Computed values

At the SevenNet-0+D3(BJ) (machine-learned potential) level, ordered GaAs₀.₅Sb₀.₅ in Pmc2₁ (uniaxial [100] strain of +1%) shows an energy relative to the unstrained structure of 0.411 meV atom⁻¹ and a uniaxial tensile stress (negative in compression) of 0.511 GPa. At the CHGNet 0.3.0 (machine-learned potential) level, Zr₂CN in P4/mmm (under +2.4% shear between [110] and [001]) shows an energy relative to the unstrained structure of 1.483 meV atom⁻¹ and a shear stress σs of 1.587 GPa. According to PET-OMat-S (machine-learned potential), Ca2Cr2O5 in Pbam (+2% biaxial strain in the (001) plane, other dimensions held) (remark: not the ground state) has an energy relative to the unstrained structure of 6.894 meV atom⁻¹ and a mean in-plane stress (negative in compression) of 4.293 GPa. At the PBEsol level, K₃BiO₃ (potassium bismuth oxide) in P2₁3 (under biaxial strain of -2.25% in the (111) plane) shows an energy relative to the unstrained structure of 2.622 meV atom⁻¹ and a mean in-plane stress (negative in compression) of -0.832 GPa. At the r2SCAN level, In2PAs in P3m1 (+2% biaxial strain in the (0001) plane) shows an energy relative to the unstrained structure of 8.661 meV atom⁻¹ and a mean in-plane stress (negative in compression) of 2.478 GPa. At the PET-OMat-S+D3(BJ) (machine-learned potential) level, γ-indium sulphide in P3̄m1 (biaxially strained by +2% in the (0001) plane, cell otherwise fixed) shows an energy relative to the unstrained structure of 8.336 meV atom⁻¹ and a mean in-plane stress (negative in compression) of 2.843 GPa. At the PBE level, BYNO (Ba₂YNbO₆) in Fm3̄m (under +1.8% shear between [110] and [001]) shows an energy relative to the unstrained structure of 1.028 meV atom⁻¹ and a shear stress σs of 1.217 GPa. At the optB88-vdW level, W₂MoS₃Se₃ in Cm (under biaxial strain of -0.75% in the (001) plane) shows an energy relative to the unstrained structure of 1.718 meV atom⁻¹ and a mean in-plane stress (negative in compression) of -1.856 GPa. According to PBEsol, Ga2AlAs3 in Imm2 (+1.6% uniaxial strain along [010]) has an energy relative to the unstrained structure of 1.915 meV atom⁻¹ and a uniaxial tensile stress (negative in compression) of 1.675 GPa. At the PBE+D3(BJ) level, nevskite (bismuth monoselenide) (under biaxial strain of -1.6% in the (0001) plane) shows an energy relative to the unstrained structure of 3.722 meV atom⁻¹ and a mean in-plane stress (negative in compression) of -1.244 GPa. At the SevenNet-l3i5+D3(BJ) (machine-learned potential) level, TiSn2S3Se3 in P3m1 (-1.6% uniaxial strain along [1-100]) shows an energy relative to the unstrained structure of 1.656 meV atom⁻¹ and a uniaxial tensile stress (negative in compression) of -1.467 GPa. According to LDA, MgCdHg₃ZnTe₆ in P1 (uniaxial [010] strain of +1.2%) has an energy relative to the unstrained structure of 0.603 meV atom⁻¹ and a uniaxial tensile stress (negative in compression) of 0.526 GPa. At the SevenNet-l3i5 (machine-learned potential) level, the Sr-Pd-Ga compound SrPdGa₃ in Cmcm (uniaxial [100] strain of +1%) (remark: doubtful: it relaxed to a cell whose proportions differ from the given one's by over 8%) shows an energy relative to the unstrained structure of 0.185 meV atom⁻¹ and a uniaxial tensile stress (negative in compression) of 0.287 GPa. At the PBE level, pyrite-type magnesium ditelluride (under biaxial strain of +1.5% in the (111) plane) shows an energy relative to the unstrained structure of 3.066 meV atom⁻¹ and a mean in-plane stress (negative in compression) of 1.078 GPa. According to r2SCAN, β-platinum(IV) oxide in Pnnm (under biaxial strain of -1.2% in the (001) plane) has an energy relative to the unstrained structure of 4.276 meV atom⁻¹ and a mean in-plane stress (negative in compression) of -5.022 GPa. According to WC, ordered Ga₀.₅Al₀.₅N in P4/mmm (under biaxial strain of +1.6% in the (001) plane) has an energy relative to the unstrained structure of 5.156 meV atom⁻¹.